First-principles data

Formula	Symmetry	Method	Result
In2GaNpBr6	R3	r²SCAN+rVV10	unsigned on-site spin magnetic moment (Np, w/ SOC) 3.62 μB; net μ_spin (SOC) 3.88 μB per formula unit
BiBO3	Pna2_1	r²SCAN	Bi 6s PDOS per atom integrated over occupied states 1.8; band center ε_6s − E_VBM of occupied Bi states -8.03 eV; Bi 6p PDOS per atom integrated over occupied states 1.3; band center ε_6p − E_VBM of occupied Bi states -3.77 eV; B 2p PDOS per atom integrated over occupied states 1.0; band center ε_2p − E_VBM of occupied B states -4.49 eV
Hf2FeZn	P4/mmm	r²SCAN	average partial charge on hafnium by Bader partitioning 1.22 e; average partial charge on iron by Bader partitioning -1.33 e; average partial charge on zinc by Bader partitioning -1.11 e
Fe3Te3O9(TeO3)	P2_1/c	r²SCAN+U	effective electron mass along a* 17 m_0; conduction-band effective mass along c 39 m_0
C10H16O4	P-1	r²SCAN+rVV10	cell volume per atom 7 Å³/atom
CaCuTi(PO4)3	R3c	r²SCAN	principal EFG component Vzz at the P site 1.45 ×10²¹ V/m²; η of the EFG at P 0.69
RhPt7	Fm-3m	r²SCAN	normalized volume derivative of the magnetic moment, (V/M)(dM/dV) 7.68; bulk modulus of elasticity 257 GPa
NiIrO4	I41md	r²SCAN+U	imaginary dielectric function ε2 (interband only) at 0.5 eV 67; imaginary dielectric function ε2 (interband only) at 0.75 eV 33; imaginary dielectric function ε2 (interband only) at 1 eV 25; imaginary dielectric function ε2 (interband only) at 1.25 eV 18; imaginary dielectric function ε2 (interband only) at 1.5 eV 10; imaginary dielectric function ε2 (interband only) at 2 eV 9.1
BiScTaO6	P4_2nm	HSE	calculated E_gap 0.0 eV
C16H20S2Si2	P2_1/c	r²SCAN+rVV10	C11 26.2 GPa; C12 9.9 GPa; C13 7.8 GPa; C22 13.5 GPa; C23 5.1 GPa; C33 14.5 GPa
SrSn2P2	R-3m	r²SCAN+rVV10	plasma frequency 0.36 eV; Fermi-surface rms average of vF 2.34 ×10⁵ m/s; figure of merit ρ0λ 969 ×10⁻¹⁶ Ω m²; minimum plasma frequency 0.29 eV; highest plasma frequency ωp in any direction 0.39 eV; best-axis ρλ 862 ×10⁻¹⁶ Ω m²
Sr2AuZn4Ge3	P-4m2	r²SCAN	mean Bader atomic volume of strontium 18.8 Å^3; mean Bader atomic volume of gold 25.6 Å^3; mean Bader atomic volume of zinc 16.4 Å^3; mean Bader atomic volume of germanium 24.4 Å^3